cubic Ir4MnSc (F-43m) by rMS-RPBEl (remark: not the ground state) → net moment 0.81 μB/atom
1T-manganese ditelluride (P-3m1) by vdW-DF-cx → net moment 1.03 μB/atom
ZrTa2Fe3 (P4/mmm) by r2SCAN+SOC → net moment 0.39 μB/atom
cubic Co4IrTi (F-43m), +2.4% [001] uniaxial strain, lateral dimensions fixed by r2SCAN meta-GGA (remark: doubtful) → net moment 1.17 μB/atom